crystal, space group, case, method, remark, result
Li2Al2SeS3, Pm, -, PBE, -, calculated density 2.366 g/cm³; average nearest-neighbor distance 2.266 angstrom; lattice parameter along the a axis 6.684 angstrom; b 3.862 angstrom; lattice parameter c 6.971 angstrom; conventional-cell β 108.6 degrees
HfPt3S3Se5, Pm, "sheet, 2 layers", r2SCAN+D3(BJ), doubtful, ionization potential (IP) 5.6 eV
ZnAs, Pbca, "(001) surface, 11.5 Å film", PBE+D3, -, conduction band minimum below the vacuum level 4.1 eV
(111) L12 Pt3Cd surface, -, film thickness 6.9 Å, PBEsol, -, work function Φ 5.1 eV
(11-20) TiCrC2 surface, R-3m, film thickness 8.8 Å, r2SCAN, -, density of states within about 0.2 eV of the Fermi energy 0.430 states/eV per atom
K2BiNbO6, Fm-3m, "N substituting for O, 1 in 18", PBE, "doubtful: the moment doesn't fit the electron count, so bands are partly filled on this k-mesh", cell spin magnetic moment 1.147 Bohr magnetons; largest atomic spin magnetic moment 0.594 Bohr magnetons
hexagonal ReB2, P63/mmc, -, PBEsol, -, density of states within about 0.4 eV of the Fermi energy 0.221 states/eV per atom
SnBiSbTe4, R3m, "2D sheet, 1-layer", rev-vdW-DF2, -, conduction band minimum below the vacuum level 4.5 eV
ZrTiO4, Pc, -, MACE-MPA-0 (machine-learned potential), -, average volume per atom 11 Å^3/atom
Cd4TeSe2S, P-42m, -, PBEsol, -, calculated density 5.590 g/cm³; average nearest-neighbor distance 2.599 angstrom; lattice parameter along the a axis 6.107 angstrom; lattice parameter c 6.111 angstrom; average distance between Se and its 4 nearest neighbours 2.641 angstrom; average distance between Te and its 4 nearest neighbours 2.755 angstrom
AlBAs2, R3m, "(11-20) surface, 9.2 Å film", PBE0@PBE, -, calculated band gap 1.6 eV
WMo2S6, Cm, "2D sheet, 2L", optB86b-vdW, doubtful, ionization potential (IP) 5.5 eV